Simulation summary

r²SCAN run on NaLiZrSe3 (space group #12) finished: mean nearest-neighbour (NN) distance of sodium for a coordination number of 6 = 2.937 Å, mean nearest-neighbour (NN) distance of lithium for a coordination number of 6 = 2.843 Å
GGA-PBEsol run on Na2LiN9 (space group #12) finished: mean nearest-neighbour (NN) distance of sodium for a coordination number of 6 = 2.480 Å, mean nearest-neighbour (NN) distance of lithium for a coordination number of 6 = 2.288 Å
r²SCAN run on CsNa5H4F2 (space group Cmmm) finished: mean nearest-neighbour (NN) distance of sodium for a coordination number of 6 = 2.577 Å
r²SCAN run on Cs5NaH4F2 (space group Cmmm) finished: mean nearest-neighbour (NN) distance of sodium for a coordination number of 6 = 2.777 Å